Calculated properties

CHGNet 0.3.0 (machine-learned potential) run on Co4Ni5Pt in Amm2, +3.6% shear strain between [100] and [001] finished: energy relative to the unstrained cell = 3.544 meV/atom, shear stress = 2.856 GPa
r2SCAN run on Ti4O5 in I4/m, tetragonal, (001)-plane biaxial strain: +2% (remark: doubtful) finished: energy relative to the unstrained cell = 11.25 meV/atom
PET-OMat-S (machine-learned potential) run on La2Pt2SiGe3 in Amm2, orthorhombic, +3% axial strain in the [001] direction finished: energy relative to the unstrained cell = 4.172 meV/atom, uniaxial stress, positive in tension = 2.093 GPa
PBEsol run on In4Ga2AlAs7 in C2, monoclinic, (001)-plane biaxial strain: -0.8% finished: energy relative to the unstrained cell = 1.247 meV/atom, mean in-plane stress, positive in tension = -0.876 GPa
PBEsol run on Te in P3_121, trigonal, +2.4% axial strain in the [0001] direction (remark: doubtful: it relaxed to a cell whose proportions differ from the given one's by over 8%) finished: energy relative to the unstrained cell = 3.309 meV/atom, uniaxial stress, positive in tension = 1.413 GPa
rev-vdW-DF2 run on GeAs4STe6 in P-3m1, trigonal, (0001)-plane biaxial strain: +1.5% finished: energy relative to the unstrained cell = 3.196 meV/atom, mean in-plane stress, positive in tension = 1.266 GPa
r2SCAN+D3(BJ) run on SnTe2 in P63mc, -3% uniaxial strain along [0001] finished: energy relative to the unstrained cell = 2.055 meV/atom, uniaxial stress, positive in tension = -0.651 GPa
MACE-MPA-0 (machine-learned potential) run on Hf2MoWO10 in Pm, monoclinic, (001)-plane biaxial strain: +0.5% finished: energy relative to the unstrained cell = 0.654 meV/atom, mean in-plane stress, positive in tension = 1.530 GPa
PET-OMat-S (machine-learned potential) run on MnCuCo4Sn2 in P4/mmm, +0.75% biaxial strain in the (001) plane finished: energy relative to the unstrained cell = 0.325 meV/atom, mean in-plane stress, positive in tension = 0.551 GPa
PET-OMAD-S (machine-learned potential) run on PdSn4 in Ccce, +3% biaxial strain in the (001) plane, other dimensions held finished: energy relative to the unstrained cell = 17.00 meV/atom, mean in-plane stress, positive in tension = 3.568 GPa
PET-OMat-S (machine-learned potential) run on TaNbAs2 in Imm2, orthorhombic, (001)-plane biaxial strain: -1.2% finished: energy relative to the unstrained cell = 5.020 meV/atom, mean in-plane stress, positive in tension = -3.808 GPa
r2SCAN run on SrTa2O6 in P-31m, trigonal, (10-10)-plane biaxial strain: +1.2% finished: energy relative to the unstrained cell = 1.832 meV/atom, mean in-plane stress, positive in tension = 1.889 GPa
HSE06 run on SrCuMnGe2 in I-4m2, +3% uniaxial strain along [001], other dimensions held (remark: doubtful) finished: energy relative to the unstrained cell = 5.860 meV/atom, uniaxial stress, positive in tension = 3.033 GPa
rVV10 run on tetradymite-type Bi2Te2Se in R-3m, -1.5% uniaxial strain along [1-100] finished: energy relative to the unstrained cell = 1.210 meV/atom, uniaxial stress, positive in tension = -0.752 GPa
PET-OMat-S (machine-learned potential) run on Cs3Cl2Br in P-6m2, hexagonal, +1.6% axial strain in the [0001] direction finished: energy relative to the unstrained cell = 0.702 meV/atom, uniaxial stress, positive in tension = 0.311 GPa
non-SCC DFTB (tight binding) run on high quartz (SiO2), -1.2% axial strain in the [0001] direction finished: energy relative to the unstrained cell = 0.557 meV/atom, uniaxial stress, positive in tension = -1.128 GPa
PET-OMAD-S (machine-learned potential) run on Al3Ga3S6TeSe2 in Cm, monoclinic, +3% (001) biaxial strain, out-of-plane dimension fixed finished: energy relative to the unstrained cell = 10.37 meV/atom, mean in-plane stress, positive in tension = 2.235 GPa
HSE06 run on L12 TiPd3 in Pm-3m, -2.4% biaxial strain in the (111) plane finished: energy relative to the unstrained cell = 22.84 meV/atom, mean in-plane stress, positive in tension = -10.97 GPa
PBEsol run on Sr2Pd4As3Pb in P-4m2, -2.25% biaxial strain in the (110) plane (remark: doubtful) finished: energy relative to the unstrained cell = 7.507 meV/atom
PBEsol run on MgPdAu6 in I4/mmm, -1.6% biaxial strain in the (001) plane (remark: doubtful) finished: energy relative to the unstrained cell = 3.488 meV/atom
PBEsol run on Cd7HgS7Se in R3m, rhombohedral, +2% axial strain in the [0001] direction finished: energy relative to the unstrained cell = 1.987 meV/atom, uniaxial stress, positive in tension = 1.378 GPa
r2SCAN run on Pd2In3 in P-3m1, trigonal, +2.4% (0001) biaxial strain, out-of-plane dimension fixed (remark: doubtful) finished: energy relative to the unstrained cell = 15.45 meV/atom
CHGNet 0.3.0 (machine-learned potential) run on V5MnFe4 in P4/mmm, +3% biaxial strain in the (001) plane finished: energy relative to the unstrained cell = 10.51 meV/atom, mean in-plane stress, positive in tension = 4.441 GPa
SevenNet-0 (machine-learned potential) run on Rh2O3(II)-type Fe2O3 in Pbcn, -1.5% biaxial strain in the (100) plane finished: energy relative to the unstrained cell = 3.194 meV/atom, mean in-plane stress, positive in tension = -3.258 GPa